Crystal  Case  Theory  Remark  ⟨q_Bader⟩ of cations in cation layer 1 (surface layer = 1, average of both faces) [e]  ⟨q_Bader⟩ of cations in cation layer 2 (surface layer = 1, average of both faces) [e]
anatase TiO2 (101) (bulk I41/amd, free-standing slab, 4 cation layers)  2×1 cell, 3 O replaced by 2 N, done 1 times on each face per 39 Å²  r2SCAN+rVV10  not checked against measurements  2.18  2.34